First-principles data

HSE06 predicts that wz-Al0.67Sc0.33N with a cation-site Y concentration of 16.7% (zero stress, one Al24Sc16Y8N48 special quasirandom structure (SQS)) has a longitudinal sound speed along c at open circuit of 7.77 km/s.